ZrB2 (P6/mmm), Cu on Zr's site by r2SCAN (remark: not checked against measurements; may not be converged with the cell's size) -> defect formation energy of dissolved Cu, chemical potentials fixed by bulk Cu and bulk Zr 4.93 eV
Si₂₇C₁₈O₄₅H₅₄ model of porous organosilicate glass (SiCOH) with two methyls for every three silicon atoms, one CO2 molecule, site of lowest insertion energy in one supercell, nearest atom of the unperturbed glass 2.99 Å from its center, tightest contact O–H 2.53 Å by r²SCAN on r²SCAN+rVV10 geometries (remark: not checked against measurements; the glass is a bond-switching model) -> incorporation energy relative to the isolated gas species (negative if bound) -0.24 eV
an extra Mg atom in amorphous SiO2 of ordinary density, built by bond switching, charge 0, mean over cells' lowest sites by HSE06 on r²SCAN geometries (remark: not checked against measurements; the glass is a bond-switching model) -> solution energy relative to a free Mg atom -0.80 eV
cobalt disilicide (Fm3̄m, no. 225), Au at the Co position (Au_Co) by PBEsol on r²SCAN geometries (remark: not checked against measurements) -> defect formation energy of dissolved Au, chemical potentials fixed by bulk Au and bulk Co 1.96 eV
extra gallium atom in fluorosilicate glass (SiOF) with F content of 7%, in charge state +1, E_F = (E_VBM + E_CBM)/2, averaged over the most favourable site per cell by r²SCAN+rVV10 on r²SCAN geometries (remark: not checked against measurements; the glass is a bond-switching model) -> heat of solution relative to bulk Ga 0.85 eV, solution energy relative to a free Ga atom -2.18 eV
amorphous Ta2O5, one N2 molecule, at one cell's lowest site, centred 2.46 Å from the nearest atom of the undisturbed glass, closest contact N to O 2.53 Å by PBE0-D3(BJ) on r²SCAN+rVV10 geometries (remark: not checked against measurements; a learned potential made the glass) -> incorporation energy relative to the isolated gas species (negative if bound) 0.34 eV
borosilicate glass with four B to 15 Si (modelled as Si30B8O72), one H2 molecule, at one cell's lowest site, centred 2.86 Å from the nearest atom of the undisturbed glass, closest contact H to O 2.61 Å by PBE0-D3(BJ) on r²SCAN+rVV10 geometries (remark: not checked against measurements; the glass is a bond-switching model) -> incorporation energy relative to the isolated gas species (negative if bound) -0.13 eV
interstitial Mo in amorphous TiO₂, in charge state +5, E_F = (E_VBM + E_CBM)/2, averaged over the most favourable site per cell by HSE06 on r²SCAN geometries (remark: not checked against measurements; a learned potential made the glass) -> solution energy relative to a free Mo atom -10.21 eV
amorphous SiBCN with 8% H (modelled as Si28B24N54C8H10), one Ar atom, at one cell's lowest site, centred 3.04 Å from the nearest atom of the undisturbed glass, closest contact Ar to H 3.03 Å by rev-vdW-DF2 on r²SCAN+rVV10 geometries (remark: not checked against measurements; the glass is a bond-switching model) -> incorporation energy relative to the isolated gas species (negative if bound) -0.28 eV
amorphous phase of SiO₂, one Ne atom, site of lowest insertion energy in one supercell, nearest atom of the unperturbed glass 2.87 Å from its center, tightest contact Ne–O 2.88 Å by PBE0-D3(BJ) on r²SCAN+rVV10 geometries (remark: not checked against measurements; a learned potential made the glass) -> incorporation energy relative to the isolated gas species (negative if bound) -0.07 eV
Al3Sc (Pm-3m), Ag on Al's site, rich limits set by the pure elements or spontaneous vacancies, ignoring other compounds by optB86b-vdW on r²SCAN geometries (remark: not checked against measurements) -> Ag impurity formation energy in the Al-rich limit, referenced to bulk Ag 0.07 eV, Ag impurity formation energy in the Sc-rich limit, referenced to bulk Ag -0.57 eV
interstitial Ir in amorphous Ta₂N, relaxed from the largest voids, site-averaged by RPBE on r²SCAN geometries (remark: not checked against measurements; a learned potential made the glass) -> heat of solution relative to bulk Ir -0.59 eV
interstitial Tl in amorphous Pd₇₈Cu₆Si₁₆, relaxed from the largest voids, site-averaged by r2SCAN (remark: not checked against measurements; a learned potential made the glass) -> heat of solution relative to bulk Tl 0.19 eV, E_sol at the saddle point of the easiest hop, referenced to bulk Tl 1.14 eV
interstitial Al in amorphous CaMgSi₂O₆, defect charge 0, energetically preferred site of each cell, arithmetic mean over cells by DD-PBE0 on r²SCAN geometries (remark: not checked against measurements; a learned potential made the glass; charge or spin leaves the guest in some cells) -> solution energy relative to a free Al atom -2.56 eV
surplus Cu atom in BPSG with three B and two P atoms per 14 Si atoms, in charge state -1, E_F = (E_VBM + E_CBM)/2, averaged over the most favourable site per cell by PBEsol on r²SCAN geometries (remark: not checked against measurements; the glass is a bond-switching model) -> heat of solution relative to bulk Cu 3.04 eV, solution energy relative to a free Cu atom -1.03 eV
interstitial Mo in amorphous Nb₂O₅, defect charge 0, energetically preferred site of each cell, arithmetic mean over cells by r2SCAN (remark: not checked against measurements; a learned potential made the glass) -> heat of solution relative to bulk Mo 0.71 eV, solution energy relative to a free Mo atom -4.90 eV
interstitial Cu in amorphous GeSe₂, in charge state -1, E_F = (E_VBM + E_CBM)/2, averaged over the most favourable site per cell by HSE06 on r²SCAN geometries (remark: not checked against measurements; a learned potential made the glass; the guest binds to a flaw of the glass in some cells) -> solution energy relative to a free Cu atom -3.20 eV
amorphous SiOCN (hydrogen content 11 at.%, cell composition Si₄₀O₄₀N₁₈C₁₀H₁₄), one H2O molecule, site of lowest insertion energy in one supercell, nearest atom of the unperturbed glass 1.97 Å from its center, tightest contact H–O 1.88 Å by PBE0-D3(BJ) on r²SCAN+rVV10 geometries (remark: not checked against measurements; the glass is a bond-switching model; for the intact gas, which may also react with the glass) -> incorporation energy relative to the isolated gas species (negative if bound) -0.77 eV
molybdenum disilicide (I4/mmm, no. 139), Al at the Si position (Al_Si) by r2SCAN (remark: not checked against measurements; may not be converged with the cell's size) -> defect formation energy of dissolved Al, chemical potentials fixed by bulk Al and bulk Si -0.02 eV
interstitial Cu in amorphous Sc₂O₃, in charge state +1, E_F = (E_VBM + E_CBM)/2, averaged over the most favourable site per cell by HSE06 on r²SCAN geometries (remark: not checked against measurements; a learned potential made the glass) -> solution energy relative to a free Cu atom -2.34 eV
interstitial Ru in amorphous In₂O₃, in charge state -1, E_F = (E_VBM + E_CBM)/2, averaged over the most favourable site per cell by r2SCAN (remark: not checked against measurements; a learned potential made the glass; charge or spin leaves the guest in some cells) -> heat of solution relative to bulk Ru 2.92 eV, solution energy relative to a free Ru atom -3.36 eV
tantalum monocarbide (Fm3̄m, no. 225), Ge at the C position (Ge_C) by optB86b-vdW on r²SCAN geometries (remark: not checked against measurements) -> dissolution energy of Ge with bulk Ge and diamond as reference states 4.38 eV
TiAlN2 (I41/amd), F trapped at a vacancy of Al, F next to 1 Al and 2 Ti and 4 N, one Ti atom moved from its own site to a site of Al, including the vacancy's formation, F taken from HF with release of H2, removed Al referred to the pure element by PBEsol on rescaled r²SCAN geometries (remark: not checked against measurements) -> heat of solution without zero-point correction 5.07 eV, solution energy with zero-point vibrational energy (ZPVE) evaluated at the r2SCAN level 5.04 eV
borophosphosilicate glass with three B and two P to 14 Si (modelled as Si28B6P4O75), one HF molecule, at one cell's lowest site, centred 2.08 Å from the nearest atom of the undisturbed glass, closest contact H to O 1.31 Å by r²SCAN on r²SCAN+rVV10 geometries (remark: not checked against measurements; the glass is a bond-switching model; for the intact gas, which may also react with the glass) -> incorporation energy relative to the isolated gas species (negative if bound) -0.61 eV